Simulation summary

optB88-vdW run on Ba1 Ca8 Sr4(110) (space group C2/m), 5.2 Å thick film (remark: doubtful: it includes the strain energy of another functional's geometry) finished: surface energy = 0.49 J m⁻²
GGA-PBEsol run on Co4PtNi (space group P6/mmm), (11-20) surface, 6.0 Å film finished: surface energy = 2.33 J m⁻²
r²SCAN+SOC run on As2 Ba1 Mg1 Sr1(010) (space group Cmc2₁), 17.3 Å thick film (remark: doubtful: it includes the strain energy of another functional's geometry) finished: surface energy = 0.71 J m⁻²
SevenNet-l3i5 (machine-learned potential) run on Ga1 O4 Rh1(100) (space group I4₁md), 9.5 Å thick film finished: surface energy = 0.77 J m⁻²